Formula  Case  Method  Remark  Bader charge on the reacting Hf atom in the transition state [e]  Bader charge on the reacting O atom in the transition state [e]  Bader charge on the reacting In atom in the transition state [e]  Bader charge on the reacting C atom in the transition state [e]
bare (-111) surface of monoclinic HfO2  reaction InMe3 → InMe2* + Me* (dissociative adsorption), 1.31 nm² cell  r2SCAN+rVV10  the saddle may be that of another motion; charges from the smooth valence density  2.61  -1.28  1.38  -0.40